DD-PBE0 on HSE06 geometries gives the Ta_Hf–Oᵢ pair in HfZrO₄ (hafnium zirconate) (Pc) (polar orthorhombic phase, Hf and Zr in alternate (001) planes, charge -2, spin 1/2, about C1 symmetry, nucleus: Ta with 8 O at 2.00 to 2.65 Å, part of the defect and with the most spin) (remark: transition-metal guests' couplings missed their lab check; the orbital term is left out, and may be large; the isotropic part lacks core polarization) a ¹⁸¹Ta anisotropic hyperfine parameter b (A∥ = a + 2b) of 57.6 MHz.
PBEsol on r²SCAN geometries predicts that a Zr_Ta center in TaN (tantalum(III) nitride) (P6̄2m) (the lowest of the inequivalent sites, rich limits set by the pure elements or spontaneous vacancies, ignoring other compounds) (remark: not checked against measurements; may not be converged with the cell's size) has a dissolution energy of Zr from bulk Zr (Ta-rich) of -1.37 eV and a dissolution energy of Zr from bulk Zr (N-rich) of -4.06 eV.
optB88-vdW//rev-vdW-DF2 predicts that the reaction AlH3(N(CH3)3)* → AlH3* + N(CH3)3* on Al/Ni-terminated NiAl(110) precovered with 3.0 Me-amd per nm² (1.64 nm² cell, Me-amd: N,N'-dimethylacetamidinate) (remark: the same calculation in rev-vdW-DF2 missed its lab check on clean surfaces' barriers; getting through the layer probably has a higher barrier; it binds differently on the clean surface; the clean surface's cell may differ in width; the clean surface's value is doubtful) has a transition-state energy relative to that on the clean surface, both referenced to the gas phase of 1.37 eV.
DFT (r2SCAN) gives Ru interstitial in a-AlN (mean over cells' lowest sites) (remark: not checked against measurements; a learned potential made the glass; charge or spin leaves the guest in some cells) a (3+/2+) level relative to the valence band maximum of 0.06 eV.
ωB97X-D3(BJ) predicts that the protonolysis reaction Al(NH₂)F₂(g) + NH₃(g) → Al(NH₂)₂F(g) + HF(g) has a Δ_rS(298 K, 1 bar) of -2.9 J/(mol K) and a zero-point vibrational energy contribution to the heat of reaction of -5.6 kJ/mol.
HSE06 ΔSCF on r²SCAN+rVV10 geometries predicts that a Ga atom (in C2H5Ga; bonded to C, and to 4 O of the surface) of the adsorbed product of the step O-H* + O-GaEt2* → (O)2GaEt* + C2H6 (earlier: GaEt3 binds at O-H and loses Et as C2H6) on hydroxylated β-Ga2O3(010), with 5.8 terminal OH and 5.8 bridging OH per nm² (coverage 0.73 per nm²) (remark: its lab check passed, but had no case like this; its calibration, in a metal, may not carry over; the product may have lower forms) has a Ga 2p3/2 BE (vs. E_vac of the adsorbate-free surface, one-point calibration to experiment) of 1122.19 eV.
optB88-vdW//rev-vdW-DF2 gives the surface step cyclo-CH₂CH₂CH₂CH₂CH* → cyclo-CH₂CH₂CH₂CHCH* + H* on θ-CuAl₂(101) (Al/Cu termination) (remark: not checked against measurements) a reaction energy at infinite separation of the adsorbed species of 0.57 eV.
hybrid DFT (HSE06) predicts that the F_O–v_O pair in rutile germanium(IV) oxide (charge 0, spin 1/2, about C2v symmetry, nucleus: O with 3 Ge at 1.87 to 1.92 Å, 4.44 Å from the atom with the most spin, mean of 2 alike) has a principal component of A(¹⁷O) with the smallest absolute value of -3.08 MHz, a ¹⁷O A-tensor eigenvalue of intermediate magnitude of -3.08 MHz, a ¹⁷O A-tensor eigenvalue of largest magnitude of -4.65 MHz and a core correction A_1c to the ¹⁷O Fermi-contact hyperfine coupling of 0.33 MHz.
r²SCAN ΔSCF gives an Y_Cd center in zinc-blende cadmium(II) telluride (F4̄3m) (charge +1, atom: Cd with 4 Te at 2.82 to 2.89 Å, 4.7 Å from the defect) (remark: such values missed their lab check, which had only other elements) a Cd 3d core-level shift relative to the perfect crystal of 0.30 eV, an initial-state contribution to the Cd 3d core-level shift relative to the perfect crystal of 0.30 eV and a final-state contribution to the Cd 3d core-level shift relative to the perfect crystal of 0.00 eV.
HSE06 ΔSCF on r²SCAN+rVV10 geometries gives a C atom (in C10H14IrO4; bonded to O and 2 C; one of 4 alike) of the adsorbed product of the step O-H* + Ir(acac)3 → O-Ir(acac)2* + Hacac on hydroxylated monoclinic HfO2(-111), with 2.3 terminal OH and 2.3 bridging OH per nm² (coverage 0.76 per nm²) (remark: its lab check passed, but had no case like this; the product may have lower forms; less sure, as electrons probably drifted into a level that the hole pulls down) a C 1s BE (vs. E_vac of the adsorbate-free surface, one-point calibration to experiment) of 292.00 eV.
hybrid DFT (HSE06) predicts that O vacancy with added N near the amorphous Al₂O₃/amorphous InGaZnO₄ interface (6.4 Å into the amorphous InGaZnO4 from interface 1) (remark: one site in one model; a metastable level; the glass itself may hold the carrier; the passivant doesn't stay bonded at the defect; includes a wider rearrangement of the stack; an unsure charge correction; its depth differs with its charge; this method missed its lab check) has a +5/+4 CTL referenced to the VBM of amorphous InGaZnO₄ of 1.84 eV.
r²SCAN+rVV10//rev-vdW-DF2 gives the reaction Co(EtCp)2* → Co(cyclo[C(CHCH3)CHCHCHCH])(EtCp)* + H* on Si-terminated CoSi2(111) precovered with 4.0 CH3 per nm² (1.49 nm² cell) (remark: the same calculation in rev-vdW-DF2 missed its lab check on clean surfaces' barriers; any barrier to entering the layer is left out) an E_TS relative to the gas-phase reactant of 0.13 eV.
rev-vdW-DF2 with spin-orbit coupling predicts that a Ga₂SSe bilayer of GaSe-type layers in AbbA BaaB stacking, the lower layer S-Ga-Ga-Se and the upper Se-Ga-Ga-S from the bottom (sites lettered from the bottom, anions in capitals) (remark: not checked against measurements) has a valence band maximum with respect to the top-side vacuum level, at 0.17 of the Γ→K distance of -6.020 eV, a fraction of the VBM state localized on layer 1 from the bottom of 50 %, a fraction of the VBM state localized on layer 2 from the bottom of 50 %, a CBM energy at the Γ point referenced to the top-surface vacuum level of -4.407 eV, a CBM weight on layer 1 from the bottom of 50 % and a CBM weight on layer 2 from the bottom of 50 %.
RPBE//rev-vdW-DF2 gives the reaction Ni(CH2CHCH2)2* → Ni(CH2CHCH2)* + CH2CHCH2* on Al-terminated Ni2Al3(10-11) (remark: this method puts whole depositions too far uphill) a reaction energy at infinite separation of the adsorbed species of -0.97 eV.
HSE06 ΔSCF on r²SCAN geometries gives a Ga atom (neighbours O at 1.84, 1.88 and 1.90 Å; H at 1.51 Å; nearest metal In at 2.85 Å; 1.51 Å from the defect) at an O vacancy holding one H (charge -1; as H on metal; the missing O was bonded to 1 In and 2 Ga; nearest metals Ga at 1.7 Å, Ga at 1.9 Å, In at 2.2 Å, In at 3.2 Å and Ga at 3.5 Å) in amorphous In-Ga mixed oxide with a molar In-to-Ga ratio of 1:2 (remark: not checked against measurements; a learned potential made the glass; the structure isn't a minimum in HSE06; metals trap two of the electrons, and in HSE06 such forms are almost never as stable as charge +1; without the cell's charged background, about 0.2 eV higher per unit of positive charge) a gallium 2p core-level binding energy minus its mean value in the film without defects of -0.46 eV.
transition-state theory on RPBE//r²SCAN+rVV10 gives the etch step (*Ge)3GeF + H2O(g) → (*Ge)2GeF(OH) + *GeH (H2O breaking the Ge-Ge back bond) on Ge(111), with one F on each top Ge atom (1.25 nm² cell) (remark: r2SCAN+rVV10 missed its lab check on barriers) a log10 of the rate in s⁻¹ at which a free site reacts over the barrier with the gas at 1 Torr, 25 °C of -29.7, a log10 of the rate in s⁻¹ at which a free site reacts over the barrier with the gas at 1 Torr, 250 °C of -16.1 and a log10 of the rate in s⁻¹ at which a free site reacts over the barrier with the gas at 1 Torr, 600 °C of -8.7.